First-principles data

N vacancy in TaN(001)/a-HfO₂/TaN(001) with Δn_O = +4.8 nm⁻², site in the electrode's interface layer (interface 1), CN(Hf) = 1, CN(Ta) = 5, 8.0×10¹³ cm⁻²
functional: r2SCAN
remark: one site in one model
shortest distance across the vacancy, Ta-Ta: 2.84 Å